Simulation summary

## zircon-type YAsO4 (space group I41/amd), electrons
HSE06 + spin-orbit coupling results
Seebeck coefficient at 900 K (doping 1e+18 per cm³): -541 μV/K
Seebeck coefficient at 900 K (doping 1e+19 per cm³): -344 μV/K
Seebeck coefficient at 900 K (doping 1e+20 per cm³): -162 μV/K

## PdSO4 (space group P42/m, tetragonal), at T = 300 K
r2SCAN results
median free path (heat carriers): 45 nm
median speed (heat carriers): 2.5 km/s
median lifetime (heat carriers): 17 ps

## ZrAsO4 (space group Cm, monoclinic), n-type carriers
HSE06 + spin-orbit coupling results
Seebeck coefficient at 600 K (doping 1e+18 per cm³): -704 μV/K
Seebeck coefficient at 600 K (doping 1e+19 per cm³): -506 μV/K
Seebeck coefficient at 600 K (doping 1e+20 per cm³): -311 μV/K
Seebeck coefficient at 600 K (doping 1e+21 per cm³): -130 μV/K

## NbO(PO4) (space group P4/n)
r2SCAN results
electron Frohlich coupling: 3.47
electron polaron binding: 339 meV
electron polaron mass: 6.2 m_e
mean longitudinal polar phonon: 93 meV

## YBiTe3 (space group P21/m, monoclinic), at T = 300 K
r²SCAN+rVV10 results
frequency below which heat is carried (50%): 20 cm-1
frequency below which heat is carried (90%): 70 cm-1

## Ca2ZnFeSi4O12 (space group C2, monoclinic)
HSE06 results
electronic permittivity: 2.97
refractive index: 1.72
birefringence: 0.032
reflectance below the gap: 0.071
electronic polarisability: 21.2 Å³ per formula unit

## La3NbO7 (space group Pnma), at 300 K
r2SCAN results
median free path (heat carriers): 4.8 nm
median speed (heat carriers): 2.5 km/s
median lifetime (heat carriers): 2.3 ps

## LaZnSn (space group P63/mmc, hexagonal)
r2SCAN results
rms displacement at 298 K (La, c): 0.084 Å
rms displacement at 298 K (La, perpendicular to c): 0.085 Å
rms displacement at 298 K (Zn, c): 0.139 Å
rms displacement at 298 K (Zn, perpendicular to c): 0.089 Å
rms displacement at 298 K (Sn, c): 0.092 Å
rms displacement at 298 K (Sn, perpendicular to c): 0.080 Å

## PrEr3S6 (space group P21/m, monoclinic), at T = 600 K
r2SCAN results
frequency below which heat is carried in 100 nm grains (50%): 54 cm-1
frequency below which heat is carried in 100 nm grains (90%): 111 cm-1

## HfPdGa (space group P-62c, hexagonal)
r2SCAN results
rms displacement along one axis at 0 K (Hf): 0.032 Å
rms displacement along one axis at 0 K (Pd): 0.036 Å
rms displacement along one axis at 0 K (Ga): 0.042 Å

## AgZn2AlO4 (space group I-42m, tetragonal)
r2SCAN results
rms displacement along one axis at 298 K (Ag): 0.130 Å
rms displacement along one axis at 298 K (Zn): 0.091 Å
rms displacement along one axis at 298 K (Al): 0.077 Å
rms displacement along one axis at 298 K (O): 0.091 Å

## Sc3RuC4 (space group Immm, orthorhombic)
r2SCAN results
remark: has imaginary modes
most imaginary phonon frequency: -137 cm-1
highest phonon frequency: 1145 cm-1